Computed values

- bare (111)-oriented iridium surface, O atom (bonded to H and C) of intact adsorbed EtCOOH, adsorbed at an areal density of 0.98/nm²: r2SCAN+rVV10 bond length O-H 1.00 Å, bond length O-C 1.30 Å, height above the adsorbate-free surface's top heavy atom 3.0 Å
- hydroxylated α-cristobalite SiO<sub>2</sub>(101) with 4.9 single silanols per nm², etch step (*NH)2(*O)SiF + HF(g) + HF(g) → (*NH)(*O)SiF2···*NH2 + HF(g) (HF adding across the Si-N back bond, with a second HF as the proton's relay; NH in place of two of the site's O neighbours), 1.63 nm² surface cell: ωB97M-V//r2SCAN+rVV10 with a CCSD(T) cluster correction (remark: r2SCAN+rVV10 missed its lab check on barriers; a better way to the gas may need less; a higher saddle may lie on the way; the saddle covers only a later part of the step) overall barrier (largest rise from any state to a later one, desorption included) 0.59 eV
- trifluoroacetylacetone (enol) adsorbed on bare anatase TiO2(101), non-dissociative adsorption, θ = 0.86 nm⁻²: r2SCAN+rVV10 (remark: not checked against measurements) adsorption energy (negative if bound) -1.26 eV
- InGaZnO<sub>4</sub> in the amorphous state, O atom (bonded to 3 In and 1 Zn; 3.92 Å from the defect) at interstitial H (charge -1; as H on metal; nearest metals In at 1.9 Å, In at 2.0 Å, Zn at 3.3 Å, Zn at 3.3 Å and Ga at 3.3 Å): r2SCAN (remark: not checked against measurements; a learned potential made the glass; usually not the lowest form at this charge; without the cell's charged background, about 0.2 eV higher per unit of positive charge; with the core hole its sign may differ) initial-state O 1s binding-energy shift (relative to its element's mean in the defect-free film) -0.61 eV, initial-state O 1s binding-energy shift (relative to the same atom without the defect) -0.10 eV
- an isolated pair of neutral He and Ni atoms, lowest electronic state found: scalar-relativistic r2SCAN energy of the next electron configuration found above the lowest (1.8 Å apart) 0.14 eV, energy of the next electron configuration found above the lowest (2 Å apart) 0.14 eV, energy of the next electron configuration found above the lowest (2.2 Å apart) 0.09 eV, energy of the next electron configuration found above the lowest (2.4 Å apart) 0.06 eV, energy of the next electron configuration found above the lowest (2.6 Å apart) 0.04 eV, energy of the next electron configuration found above the lowest (2.8 Å apart) 0.03 eV
- β-Si<sub>3</sub>N<sub>4</sub>(0001) (6.0 NH<sub>2</sub>/nm², 6.0 NH/nm²), F atom (bonded to Si of the surface; accepting an H bond from N) of reacted F2 (split into FH2N (with NH2 from the slab, with no bond to the surface) and F (on Si)), adsorbed at an areal density of 0.67/nm²: HSE06 ΔSCF on r2SCAN+rVV10 geometries (remark: not checked against measurements; other products may be lower) core-level F 1s binding-energy shift (relative to F bonded to F in gaseous F2) -6.91 eV
- Al(C<sub>2</sub>H<sub>5</sub>)<sub>2</sub>(CH<sub>3</sub>)* → Al(C<sub>2</sub>H<sub>5</sub>)<sub>2</sub>* + CH<sub>3</sub>* on Al-terminated Al<sub>3</sub>Ta(110): r2SCAN+rVV10//rev-vdW-DF2 (remark: this method puts whole depositions too far uphill) reaction energy (each species adsorbed separately) 0.36 eV
- the reaction Ru(CH2CHCHCH2)* + O* → Ru* + CH2CHCHCH2O* on Ru(0001): rev-vdW-DF2 (remark: this method missed its lab check) activation barrier from the separately adsorbed reactants 2.10 eV
- c-CH(SiI<sub>2</sub>)CHCHCHCH on CoSi(100) with mixed Co/Si termination: rev-vdW-DF2 (remark: a bond is so stretched that an adsorbate may be little more than its pieces) Si-I bond length within the adsorbate 2.67 Å, Si-C bond length within the adsorbate 1.91 Å, longest C-C bond length within the adsorbate 1.55 Å
- the gas-phase reaction Mg(iPr-amd)2 + H2O → Mg(OH)(iPr-amd) + HiPr-amd, iPr-amd: N,N'-diisopropylacetamidinato: transition-state theory on ωB97M(2)//ωB97M-V (remark: not checked against measurements; the saddle lies below the separated products; the reactants first form a complex; a lower saddle may have been missed; the barrier from the reactants' complex may be much higher) log10 of the rate per molecule in s⁻¹ under 100 Pa of the co-reactant (200 °C) 3.7, log10 of the rate per molecule in s⁻¹ under 100 Pa of the co-reactant (300 °C) 4.9, log10 of the rate per molecule in s⁻¹ under 100 Pa of the co-reactant (400 °C) 4.4
- MnP-type PdSn, structure optimized with r2SCAN, axes chosen so that c > a > b: LAK + Boltzmann transport with a constant relaxation time (remark: the same calculation in r2SCAN missed its lab check on Hall coefficients for a constant mean free path; a component's sign depends on the scattering that is assumed) ordinary weak-field Hall coefficient at 295 K (negative if electron-like) (field along a) -0.016 ×10⁻¹⁰ m³/C, ordinary weak-field Hall coefficient at 295 K (negative if electron-like) (field along b) -3.91 ×10⁻¹⁰ m³/C, ordinary weak-field Hall coefficient at 295 K (negative if electron-like) (field along c) 0.192 ×10⁻¹⁰ m³/C, ordinary weak-field Hall coefficient at 295 K (negative if electron-like) (averaged over directions) -1.24 ×10⁻¹⁰ m³/C
- the aqueous cleavage of the Si-O bond of Si(CH2Cl)(OH)2-OSiH3 (a cluster model of a low-k film or a silane's monolayer) by water (helped by H3PO4), 3 further explicit waters, etchant at 1 mol/L, associative path: ωB97M-V/C-PCM//B3LYP-D4 (remark: this method missed its lab check; the change with temperature is unreliable) log10 of the Eyring rate per bond in s⁻¹ (80 °C, 1 mol/L of etchant) -3.2, log10 of the Eyring rate per bond in s⁻¹ (160 °C, 1 mol/L of etchant) -2.5
- W2N [R-3m]: optB88-vdW//rev-vdW-DF2 (remark: not checked against measurements) harmonic enthalpy of formation at 298 K (from solid W and N2 gas at 1 bar) -0.272 eV/atom
- 2×1-reconstructed (100) face of silicon with each row consisting of identically oriented NH<sub>2</sub>–Si–Si–H dimers, band of the bend of SiH bonded to three Si (6 modes per cell) at the reacting site before the step N-H* + HfCl4 → N-HfCl3* + HCl, cell area 1.2 nm²: r2SCAN+rVV10 harmonic wavenumber of the band's lowest mode 602 cm-1, harmonic wavenumber of the band's highest mode 626 cm-1
- dissociative electron capture by gaseous Co(CO)<sub>3</sub>(NO) to form the Co(CO)<sub>3</sub>⁻ anion and neutral NO: r2SCAN-D4//ωB97X-D3(BJ) (remark: not checked against measurements; the double hybrid and the other functionals disagree) thermochemical threshold energy at 0 K 0.51 eV
- free pair of neutral zinc and yttrium atoms, state: lowest found, ratio: interaction energy / unscreened nuclear repulsion energy: scalar-relativistic r2SCAN (remark: not checked against measurements) screening function (2 Å apart) 0.000296, screening function (2.2 Å apart) 0.000120, screening function (2.4 Å apart) 2.35e-05, screening function (2.6 Å apart) -2.07e-05, screening function (2.8 Å apart) -4.48e-05
- bare TiN(100), reaction C4H9S* + H2 → BuSH + H* at a full inhibitor layer of butanethiol (bound by BuSH → C4H9S* + ½ H2; 5.6 per nm²), 1.78 nm² cell: RPBE//r2SCAN+rVV10 (remark: r2SCAN+rVV10 missed its lab check on layers' densities and losses; a higher saddle may lie on the way; an unconfirmed saddle) transition-state energy (relative to the separated reactants) 1.28 eV, largest barrier from a minimum on the path itself 0.19 eV
- uncovered Nb(110) surface, etch step HCl(g) → Cl (on 3 Nb) + H (on 3 Nb) (HCl breaking its H-Cl bond), 1.23 nm² surface cell: r2SCAN+rVV10 (remark: not checked against measurements; no saddle was found) activation barrier (from the start of the path) 0.00 eV
- a-HfO<sub>2</sub> (6.7 OH/nm²), reaction O-H* + Hf(OtBu)4 → O-Hf(OtBu)3* + tBuOH (Hf(OtBu)4 = tetrakis(tert-butoxo)hafnium), 2.39 nm² surface unit cell, gas-phase pressure of 10 Pa: transition-state theory on HSE06-D3(BJ)//r2SCAN+rVV10 (remark: r2SCAN+rVV10 missed its lab check on sticking probabilities; includes a surface proton's move; one patch of a glass that a learned potential made) log10 of the net rate per site in s⁻¹, ignoring competing reactions (150 °C) 4.1, log10 of the net rate per site in s⁻¹, ignoring competing reactions (250 °C) 4.0, log10 of the net rate per site in s⁻¹, ignoring competing reactions (350 °C) 4.0, log10 of the net rate per site in s⁻¹, ignoring competing reactions (450 °C) 4.0
- zinc-blende AlP [F-43m], C on P's site, charge -1, no free-carrier scattering, 1e20 defects/cm³: PBEsol (partly with r2SCAN force constants) + T-matrix and Boltzmann transport (remark: the same calculation in r2SCAN missed its lab check on dopants that give free carriers; the defect's scattering is probably a little low) lattice thermal conductivity at 200 K 95.6 W/(m K), lattice thermal conductivity at 400 K 44.3 W/(m K), lattice thermal conductivity at 600 K 28.9 W/(m K)
- hydroxylated monoclinic ZrO2(-111), with 4.5 bridging OH per nm², N atom (in C6H18HfN3; bonded to 2 C and Hf) of the adsorbed product of the step O-H* + Hf(NMe2)4 → O-Hf(NMe2)3* + HNMe2, coverage 0.75 per nm²: r2SCAN on r2SCAN+rVV10 geometries (remark: the product may have lower forms) Bader charge of N (ground state) -1.29 e, Bader charge of N (with the core hole, counting its charge) -1.20 e, adsorbate's gain of Bader electrons with the core hole (which overstates the charge transfer) 0.21
- zinc-blende boron phosphide [F-43m, No. 216], O<sub>P</sub>, charge state -1, O relaxed off-center: PBEsol (remark: from a small supercell, whose images affect the defect strongly) distance from O to B (the 2 nearest B among the neighbors of O and of its starting site) 1.50 Å, stretching force constant between O and B (the 2 nearest B among the neighbors of O and of its starting site) 10.3 eV/Å², distance from O to B (the 3rd to 4th nearest B among the neighbors of O and of its starting site) 2.46 Å, stretching force constant between O and B (the 3rd to 4th nearest B among the neighbors of O and of its starting site) -1.0 eV/Å²
- bare (0001) surface of α-Al<sub>2</sub>O<sub>3</sub>, Hf atom (in HfI3; bonded to 3 I, and to 3 O of the surface) of reacted HfI4 (split into HfI3 (on Al and O) and I (on Al)), adsorbed at an areal density of 0.73/nm²: r2SCAN+rVV10 (remark: other products may be lower) shortest bond length Hf-I 2.90 Å, longest bond length Hf-I 2.91 Å, shortest bond length Hf-O (to the surface) 2.03 Å, longest bond length Hf-O (to the surface) 2.04 Å, height above the adsorbate-free surface's top heavy atom 1.4 Å
- reaction [Al(C<sub>3</sub>H<sub>2</sub>O<sub>4</sub>)(H<sub>2</sub>O)<sub>4</sub>]⁺(aq) ⇌ [Al(C<sub>3</sub>H<sub>2</sub>O<sub>4</sub>)(OH)(H<sub>2</sub>O)<sub>3</sub>](aq) + H⁺(aq), ligand, in any protonation state: malonate: LC-ωPBE-D3(BJ)/SMD//B3LYP-D4 with no outer waters and a literature proton hydration energy (remark: the same calculation in ωB97M-V/SMD missed its lab check; the method's mean absolute error on like measurements is 4.1 log units) pKa at 25 °C 3.8